DFT results

Compound; Symmetry; Theory; Energy of mixing ΔE_mix (reference states: CdIn4Sb4Se and HgIn4Sb4Se, both in space group R3m) [meV/atom]
monoclinic Cd1 Hg1 In8 Sb8 Se2; Cm; optPBE-vdW; -1.090